DFT results

reaction Ru(chd)* → Ru(cyclo[CH2CHCHCHCHCH])* + H* on Ru(0001), chd: 1,3-cyclohexadiene by harmonic transition-state theory on rev-vdW-DF2 (remark: this method missed its lab check on barriers; the barrier may be too low, as DFT didn't follow the whole path) -> log10 of the forward rate coefficient in s⁻¹ at 200 °C 8.6, log10 of the forward rate coefficient in s⁻¹ at 300 °C 9.4, log10 of the forward rate coefficient in s⁻¹ at 400 °C 10.0, log10 of the reverse rate coefficient in s⁻¹ per surface site at 300 °C, for unit coverages of the reacting species 4.9
the reaction CH2CHCHCO* + O* → CHCHCHCO* + OH* on Rh(211) by harmonic transition-state theory on optB88-vdW//rev-vdW-DF2 (remark: the same calculation in rev-vdW-DF2 missed its lab check on barriers) -> log10 of the forward rate constant in site⁻¹ s⁻¹ at 200 °C and unit coverages -0.3, log10 of the forward rate constant in site⁻¹ s⁻¹ at 300 °C and unit coverages 1.9, log10 of the forward rate constant in site⁻¹ s⁻¹ at 400 °C and unit coverages 3.5, log10 of the reverse rate coefficient in s⁻¹ per surface site at 300 °C, for unit coverages of the reacting species 0.6
the reaction TiF2* → TiF* + F* on Al-terminated Al3Ti(110) by harmonic transition-state theory on RPBE//rev-vdW-DF2 -> log10 of the forward rate coefficient in s⁻¹ at 200 °C 5.7, log10 of the forward rate coefficient in s⁻¹ at 300 °C 7.2, log10 of the forward rate coefficient in s⁻¹ at 400 °C 8.2, log10 of the reverse rate coefficient in s⁻¹ per surface site at 300 °C, for unit coverages of the reacting species 10.1
SiH2F2* → SiH2F* + F* on the Si-terminated TaSi2(10-12) surface by harmonic transition-state theory on optB88-vdW//rev-vdW-DF2 (remark: the same calculation in rev-vdW-DF2 missed its lab check on barriers) -> log10 of the forward rate coefficient in s⁻¹ at 200 °C 6.2, log10 of the forward rate coefficient in s⁻¹ at 300 °C 7.4, log10 of the forward rate coefficient in s⁻¹ at 400 °C 8.2, log10 of the reverse rate coefficient in s⁻¹ per surface site at 300 °C, for unit coverages of the reacting species 6.7, log10 of the reactive uptake coefficient per gas-surface collision at T = 300 °C -4.1
the reaction AlH3(N(CH3)3)* → AlH3* + N(CH3)3* on Co(0001) by harmonic transition-state theory on RPBE//rev-vdW-DF2 (remark: it probably has a faster way to split; no saddle, and the path may rise further) -> log10 of the forward rate coefficient in s⁻¹ at 200 °C 0.3, log10 of the forward rate coefficient in s⁻¹ at 300 °C 2.6, log10 of the forward rate coefficient in s⁻¹ at 400 °C 4.2, log10 of the reverse rate coefficient in s⁻¹ per surface site at 300 °C, for unit coverages of the reacting species 13.1, log10 of the reactive uptake coefficient per gas-surface collision at T = 300 °C -0.4
HI* + O* → OH* + I* on the mixed aluminum–rhodium-terminated (110) surface of RhAl by harmonic transition-state theory on optB88-vdW//rev-vdW-DF2 (remark: the same calculation in rev-vdW-DF2 missed its lab check on barriers) -> log10 of the forward rate constant in site⁻¹ s⁻¹ at 200 °C and unit coverages 13.0, log10 of the forward rate constant in site⁻¹ s⁻¹ at 300 °C and unit coverages 12.9, log10 of the forward rate constant in site⁻¹ s⁻¹ at 400 °C and unit coverages 12.9, log10 of the reverse rate coefficient in s⁻¹ per surface site at 300 °C, for unit coverages of the reacting species 2.0
elementary step CH2CC* + * → CHCC* + H* on W(110) by harmonic transition-state theory on r2SCAN+rVV10//rev-vdW-DF2 (remark: the same calculation in rev-vdW-DF2 missed its lab check on barriers) -> log10 of the forward rate coefficient in s⁻¹ at 200 °C 6.8, log10 of the forward rate coefficient in s⁻¹ at 300 °C 7.9, log10 of the forward rate coefficient in s⁻¹ at 400 °C 8.7, log10 of the reverse rate coefficient in s⁻¹ per surface site at 300 °C, for unit coverages of the reacting species 2.8
breakup of adsorbed Al(CH3CH(CH2)CH3)F into surface-bound AlF and CH3CH(CH2)CH3 fragments on the Al/Co-terminated (110) face of CoAl by harmonic transition-state theory on rev-vdW-DF2 (remark: this method missed its lab check on barriers) -> log10 of the forward rate coefficient in s⁻¹ at 200 °C 9.4, log10 of the forward rate coefficient in s⁻¹ at 300 °C 9.9, log10 of the forward rate coefficient in s⁻¹ at 400 °C 10.2, log10 of the reverse rate coefficient in s⁻¹ per surface site at 300 °C, for unit coverages of the reacting species 7.0
the reaction CH2NH* → CH2* + NH* on Si-terminated ZrSi2(021) (axes c < a < b) by harmonic transition-state theory on rev-vdW-DF2 (remark: this method missed its lab check on barriers) -> log10 of the forward rate coefficient in s⁻¹ at 200 °C 5.3, log10 of the forward rate coefficient in s⁻¹ at 300 °C 6.7, log10 of the forward rate coefficient in s⁻¹ at 400 °C 7.8, log10 of the reverse rate coefficient in s⁻¹ per surface site at 300 °C, for unit coverages of the reacting species -3.2, log10 of the reactive uptake coefficient per gas-surface collision at T = 300 °C 0.0
reaction (Cp)* → CHCHCHCHCH* on Si-terminated C49-TiSi2(021) (axes a < c < b) by harmonic transition-state theory on optB88-vdW//rev-vdW-DF2 (remark: the same calculation in rev-vdW-DF2 missed its lab check on barriers) -> log10 of the forward rate coefficient in s⁻¹ at 200 °C 3.1, log10 of the forward rate coefficient in s⁻¹ at 300 °C 4.7, log10 of the forward rate coefficient in s⁻¹ at 400 °C 5.9, decadic logarithm of the backward rate coefficient in s⁻¹ at 300 °C 4.4
CH3CH2CH3* → CH3CHCH3* + H* on the Si-terminated NiSi2(111) surface by harmonic transition-state theory on rev-vdW-DF2 (remark: this method missed its lab check on barriers) -> log10 of the forward rate coefficient in s⁻¹ at 200 °C -2.0, log10 of the forward rate coefficient in s⁻¹ at 300 °C 0.4, log10 of the forward rate coefficient in s⁻¹ at 400 °C 2.1, log10 of the reverse rate coefficient in s⁻¹ per surface site at 300 °C, for unit coverages of the reacting species -2.3, log10 of the reactive uptake coefficient per gas-surface collision at T = 300 °C -12.5
the reaction cyclo[CH2CH2CH2CHCH]* → cyclo[CH2CH2CHCHCH]* + H* on Si-terminated CoSi2(111) by harmonic transition-state theory on optB88-vdW//rev-vdW-DF2 (remark: the same calculation in rev-vdW-DF2 missed its lab check on barriers) -> log10 of the forward rate coefficient in s⁻¹ at 200 °C 7.1, log10 of the forward rate coefficient in s⁻¹ at 300 °C 8.2, log10 of the forward rate coefficient in s⁻¹ at 400 °C 9.1, log10 of the reverse rate coefficient in s⁻¹ per surface site at 300 °C, for unit coverages of the reacting species 8.8, log10 of the reactive uptake coefficient per gas-surface collision at T = 300 °C -3.7
scission of surface-bound Al(CH3)2ClI into surface-bound Al(CH3)ClI and CH3 on the Al/Sc termination of Al3Sc(111) by harmonic transition-state theory on rev-vdW-DF2 (remark: this method missed its lab check on barriers; a lower path, on which other bonds change too, may exist; the saddle is mainly another motion than the bond's breaking) -> log10 of the forward rate coefficient in s⁻¹ at 200 °C 0.7, log10 of the forward rate coefficient in s⁻¹ at 300 °C 2.6, log10 of the forward rate coefficient in s⁻¹ at 400 °C 3.9, log10 of the reverse rate coefficient in s⁻¹ per surface site at 300 °C, for unit coverages of the reacting species -0.1
reaction NiCp2* → Ni(cyclo[CCHCHCHCH])(Cp)* + H* on Ni/Si-terminated NiSi(111) precovered with 1.3 (Cp) per nm², simulation cell of 1.54 nm² in the surface plane by harmonic transition-state theory on r2SCAN+rVV10//rev-vdW-DF2 (remark: the same calculation in rev-vdW-DF2 missed its lab check on clean surfaces' barriers; may be too fast, as any rise to the separated fragments isn't counted) -> log10 of the forward rate coefficient in s⁻¹ at 200 °C 7.8, log10 of the forward rate coefficient in s⁻¹ at 300 °C 8.9, log10 of the forward rate coefficient in s⁻¹ at 400 °C 9.7
splitting of chemisorbed or physisorbed CHCCC into CCC* + CH* on aluminum-terminated θ-CuAl2(001) by harmonic transition-state theory on r2SCAN+rVV10//rev-vdW-DF2 (remark: the same calculation in rev-vdW-DF2 missed its lab check on barriers; the surface itself rearranges) -> log10 of the forward rate coefficient in s⁻¹ at 200 °C -5.3, log10 of the forward rate coefficient in s⁻¹ at 300 °C -2.1, log10 of the forward rate coefficient in s⁻¹ at 400 °C 0.2, log10 of the reverse rate coefficient in s⁻¹ per surface site at 300 °C, for unit coverages of the reacting species -0.5
the reaction CNH* → CN* + H* on N-terminated ε-TaN(10-11) by harmonic transition-state theory on RPBE//rev-vdW-DF2 (remark: a much lower path may exist) -> log10 of the forward rate coefficient in s⁻¹ at 200 °C 5.0, log10 of the forward rate coefficient in s⁻¹ at 300 °C 6.5, log10 of the forward rate coefficient in s⁻¹ at 400 °C 7.7, log10 of the reverse rate coefficient in s⁻¹ per surface site at 300 °C, for unit coverages of the reacting species -0.8